Computed values

r2SCAN+rVV10 predicts that S1 Se1 Ti1 (P3m1) has a DOS within ~0.4 eV of EF of 0.400 states/eV per atom.